crystal, system, theory, remark, nearest surface Si distance from adsorbate Mo [Å], shortest Mo(adsorbate)–Mo(surface) bond length [Å], nearest surface Mo distance from adsorbate Br [Å], nearest surface Si distance from adsorbate O [Å], nearest surface Mo distance from adsorbate O [Å], maximum Mo–Br bond distance in the adsorbate [Å]
MoO2Br2 adsorbed on Si-terminated Mo3Si(110) precovered with 5.9 I per nm², 1.35 nm² cell, rev-vdW-DF2, "the layer rearranges into a higher form than its reference, and a lower one may exist", 2.45, 2.72, 2.70, 1.67, 2.11, 2.79